First-principles data

| compound | symmetry | system | theory | ΔE_f [eV/atom] |
|---|---|---|---|---|
| RbKBa2P2 | P-4m2, #115 | 1 + 1 superlattice | PBEsol | -0.6 |
| TaVMo2Mn2Ge2 | P-4m2 | 1 + 1 superlattice | PBEsol | -0.1 |